Computed values

N12 predicts that Hf3Pd3Bi2Sb (space group P-6) (remark: doubtful: the cell and its end members may not have kept one structure) has an energy of mixing from HfPdSb and HfPdBi in the P-62m structure of -11.02 meV/atom.